transition-state theory on RPBE//r2SCAN+rVV10 predicts that the etch step (*O)2SiF2 + Cl(g) → (*O)SiClF2 + *O• (Cl• breaking the Si-O back bond, from the Si side) on a-SiO2 with an areal fluorine density of 4.1×10¹⁴ cm⁻² (1.45 nm² cell, Si site starting with 1.56 and 1.58 Å bonds to F and 1.60 and 1.61 Å bonds to O) (remark: r2SCAN+rVV10 missed its lab check on barriers; a lower path may exist; one patch of a glass that a learned potential made; one site of one small amorphous model; semilocal DFT tends to lower or remove radicals' barriers; the surface is metastable, as it has a lower form; without the halogen atom's spin-orbit coupling) has a lg(r/s⁻¹) per free surface site at 25 °C, starting from the gas at a pressure of 1 Torr of -20.6, a lg(r/s⁻¹) per free surface site at 250 °C, starting from the gas at a pressure of 1 Torr of -9.9 and a lg(r/s⁻¹) per free surface site at 600 °C, starting from the gas at a pressure of 1 Torr of -4.1. transition-state theory on HSE06-D3(BJ)//r2SCAN+rVV10 predicts that the reaction Si2H6(g) → SiH3* + SiH3* (dissociative adsorption) at two top atoms that face each other across a trough (bare Si and bare Si) on otherwise hydrogen-terminated Si(110) surface (slab model with a 1.25 nm² lateral cell) (remark: r2SCAN+rVV10 missed its lab check on barriers; a barrierless path may exist) has a log rate (base 10, s⁻¹ per free site) with the gas at 1 Torr as the initial state, at 400 °C of 1.8, a log rate (base 10, s⁻¹ per free site) with the gas at 1 Torr as the initial state, at 600 °C of 2.0, a log rate (base 10, s⁻¹ per free site) with the gas at 1 Torr as the initial state, at 800 °C of 2.2, a log rate (base 10, s⁻¹ per free site) with the gas at 1 Torr as the initial state, at 1000 °C of 2.3, a log₁₀ of the first-order rate constant for reaction from the adsorbed state, in s⁻¹, at 400 °C of 8.1 and a log₁₀ of the first-order rate constant for reaction from the adsorbed state, in s⁻¹, at 600 °C of 8.8.